DFT results

V_O + 2H defect close to the SiO2/GaN(1-100) interface, 0.7 Å from interface 1 on the amorphous SiO2 side | HISS (remark: one site in one model; the passivant doesn't stay bonded at the defect; includes a wider rearrangement of the stack; the same calculation in HSE06 missed its lab check) | +4/+2 CTL relative to the GaN VBM: 0.25 eV
N vacancy with added H near the Al2O3/GaN(0001) interface, 1.5 Å from the Al2O3/Ga-face GaN(0001) interface (interface 1), on the GaN side | HISS (remark: one site in one model; the passivant doesn't stay bonded at the defect; includes a wider rearrangement of the stack; its depth differs with its charge; the same calculation in HSE06 missed its lab check) | +4/+2 CTL relative to the GaN VBM: 1.99 eV | +2/0 CTL relative to the GaN VBM: 3.05 eV
near-interfacial nitrogen vacancy in the Al2SiO5/GaN(0001) system, 6.1 Å deep in GaN from interface 2, the N-polar (000-1) face of GaN in contact with Al2SiO5, 4-fold Ga coordinated | HISS (remark: one site in one model; one charge is only metastable; the same calculation in HSE06 missed its lab check) | +1/0 CTL relative to the GaN VBM: 4.07 eV